Simulation summary

[hybrid DFT (HSE06)] Ir6Zr2HfSc3 (Cmmm): volume = 17.1 Å3/atom
[hybrid DFT (HSE06)] GaAuAgTi (P4/nmm): volume = 17.0 Å3/atom